Formula  Symmetry  Theory  Splitting of the top two valence bands [eV]
monoclinic Sr₂ZnSbP  P2₁/m  r2SCAN+rVV10  0.51
monoclinic ErAcPdSe₃  P2₁/m  r2SCAN+rVV10  0.21